| Compound | Symmetry | System | Functional | Substitution energy [eV] |
|---|---|---|---|---|
| Sc<sub>5</sub>As<sub>4</sub>S | I4/m, #87 | Sn<sub>As</sub> defect, 1 in 16 | DFT (PBEsol) | 2.2 |